Simulation summary

Crystal, Space group, Functional, Bulk modulus [GPa]
CdHg4STe4, "Imm2, no. 44", DFT (PBEsol), 44